1. Fe on In's site with added H near the interface of amorphous HfO2 on amorphous In2O3, 3.0 Å into the amorphous In2O3 from interface 1: HISS (remark: one site in one model; includes a wider rearrangement of the stack; not checked against measurements) passivation reaction energy (negative if exothermic) exchanging atoms with H2 molecules (Fermi level at mid-gap of amorphous In2O3) -2.65 eV
2. As on Ga's site with added H near the interface of Al2O3 on cation-terminated In0.5Ga0.5As(001), 0.6 Å into the In0.5Ga0.5As from interface 1, the upper cation-terminated (001) face of In0.5Ga0.5As against Al2O3: HISS (remark: one site in one model; the passivant doesn't stay bonded at the defect; includes a wider rearrangement of the stack; not checked against measurements) passivation reaction energy (negative if exothermic) exchanging atoms with H2 molecules (Fermi level at mid-gap of In0.5Ga0.5As) -0.19 eV
3. defect complex of N_O and H near the interface of amorphous SiO₂ on amorphous InGaZnO₄, 1.3 Å into the amorphous SiO2 from interface 1: DFT-HSE06 (remark: one site in one model; not checked against measurements) passivation reaction energy (negative if exothermic) exchanging atoms with H2 molecules (Fermi level at mid-gap of amorphous InGaZnO4) -2.76 eV
4. Ge vacancy with added 4 H near the interface of pseudomorphic Si0.5Ge0.5 on Si(001), 3.5 Å into the Si0.5Ge0.5 from interface 1: DFT-HSE06 (remark: one site in one model; not checked against measurements) passivation reaction energy (negative if exothermic) exchanging atoms with H2 molecules (Fermi level at mid-gap of Si0.5Ge0.5) -1.81 eV
5. oxygen-vacancy–hydrogen complex near the interface of a-Al₂O₃-capped β-Ga₂O₃(-201), 0.7 Å into the amorphous Al2O3 from interface 2: HISS (remark: one site in one model; a lower structure may be missing; the passivant doesn't stay bonded at the defect; its depth differs with its charge; not checked against measurements) passivation reaction energy (negative if exothermic) exchanging atoms with H2 molecules (Fermi level at mid-gap of β-Ga2O3) -2.22 eV
6. H-decorated V_Si near the HfO₂/Si(001) interface, 3.1 Å into the Si from interface 1, the upper (001) face of Si against HfO2: DFT-HSE06 (remark: one site in one model; includes a wider rearrangement of the stack; its rebonding leaves an atom further out short of a bond; the passivant doesn't stay bonded at the defect; its depth differs with its charge; not checked against measurements) passivation reaction energy (negative if exothermic) exchanging atoms with H2 molecules (Fermi level at mid-gap of Si) -0.53 eV
7. an O vacancy with added 2 H near the interface of amorphous Al2O3 on monolayer WSe2, 1.7 Å into the amorphous Al2O3 from interface 1: r2SCAN+rVV10 (remark: one site in one model; not checked against measurements) passivation reaction energy (negative if exothermic) exchanging atoms with H2 molecules (Fermi level at mid-gap of monolayer WSe2) -0.53 eV
8. N vacancy with added 2 H near the interface of pseudomorphic Al0.25Ga0.75N on GaN(0001), 1.6 Å into the GaN from interface 1, the Ga face, (0001), of GaN against Al0.25Ga0.75N: HISS (remark: one site in one model; not checked against measurements) passivation reaction energy (negative if exothermic) exchanging atoms with H2 molecules (Fermi level at mid-gap of GaN) 0.12 eV
9. regular Si-Si bond with added 2 H near the interface of SiO2 on relaxed Si0.5Ge0.5(001), 0.7 Å into the Si0.5Ge0.5 from interface 2: HISS (remark: one site in one model; not checked against measurements) passivation reaction energy (negative if exothermic) exchanging atoms with H2 molecules (Fermi level at mid-gap of Si0.5Ge0.5) -0.18 eV
10. an O vacancy with added H near the interface of HfO2 on GaN(0001), 0.8 Å into the amorphous HfO2 from interface 1, the Ga face, (0001), of GaN against HfO2: DFT-r2SCAN (remark: one site in one model; includes a wider rearrangement of the stack; a lower structure may be missing; not checked against measurements) passivation reaction energy (negative if exothermic) exchanging atoms with H2 molecules (Fermi level at mid-gap of GaN) -1.08 eV
11. defect complex of C_O and H near the interface of amorphous HfO₂ on amorphous InGaZnO₄, 1.0 Å into the amorphous InGaZnO4 from interface 2: DFT-HSE06 (remark: one site in one model; includes a wider rearrangement of the stack; the passivant doesn't stay bonded at the defect; an unsure charge correction; not checked against measurements) passivation reaction energy (negative if exothermic) exchanging atoms with H2 molecules (Fermi level at mid-gap of amorphous InGaZnO4) -1.37 eV
12. oxygen vacancy with incorporated hydrogen near the interface between amorphous Al₂O₃ and the amorphous SiO₂ beneath it, 0.5 Å into the amorphous SiO2 from interface 1: HISS (remark: one site in one model; an unsure charge correction; not checked against measurements) passivation reaction energy (negative if exothermic) exchanging atoms with H2 molecules (Fermi level at mid-gap of amorphous Al2O3) -1.37 eV
13. O on N's site with added H near the interface of Al2SiO5 on GaN(0001), 4.1 Å into the GaN from interface 1, the Ga face, (0001), of GaN against Al2SiO5: DFT-r2SCAN (remark: one site in one model; its depth differs with its charge; not checked against measurements) passivation reaction energy (negative if exothermic) exchanging atoms with H2 molecules (Fermi level at mid-gap of GaN) 0.85 eV
14. B on C's site with added H near the interface of SiO2 on 4H-SiC(11-20), 2.2 Å into the 4H-SiC from interface 1: DFT-r2SCAN (remark: one site in one model; not checked against measurements) passivation reaction energy (negative if exothermic) exchanging atoms with H2 molecules (Fermi level at mid-gap of 4H-SiC) -0.24 eV
15. C on Si's site with added H near the interface of pseudomorphic Si0.75Ge0.25 on Si(001), 3.4 Å into the Si from interface 1: DFT-HSE06 (remark: one site in one model; not checked against measurements) passivation reaction energy (negative if exothermic) exchanging atoms with H2 molecules (Fermi level at mid-gap of Si0.75Ge0.25) 0.61 eV
16. Zn vacancy with added 2 H near the interface of amorphous Al2O3 on ZnO(11-20), 2.3 Å into the ZnO from interface 1: HISS (remark: one site in one model; not checked against measurements) passivation reaction energy (negative if exothermic) exchanging atoms with H2 molecules (Fermi level at mid-gap of ZnO) -5.93 eV